First-principles data

Zr2PTe2 [No. 166] | r2SCAN+rVV10, from the Fermi surface | average plasma frequency 3.64 eV